First-principles data

At the CCSD(T)//ωB97X-D3(BJ) level, the gas-phase dissociative ionization e⁻ + SeH(NHtBu) → SeH⁺ + NHtBu + 2 e⁻ (remark: not checked against measurements) shows a thermochemical threshold at 0 K of 12.00 eV.

At the r2SCAN+rVV10//rev-vdW-DF2 level, the reaction AlHF2* → AlF2* + H* on Al-terminated NiAl(100) (remark: the same calculation in rev-vdW-DF2 missed its lab check) shows an energy barrier for the surface reaction from the adsorbed initial state of 0.50 eV and a transition-state energy referenced to the vapor-phase reactant of -2.39 eV.